When the aqueous cleavage of the Si-O bond of Si(OH)3-OAs(OH)2 (a cluster model of arsenic-doped oxide) by two HF (with 3 extra water molecules treated explicitly, 1 mol L⁻¹ preassembled etchant, via an associative pathway) is calculated with ωB97M-V/SMD//B3LYP-D4 (remark: this method missed its lab check), the relative free energy of the product complex (PC) at 25 °C, with the sum of the isolated reactants set to zero is 2.2 kJ/mol.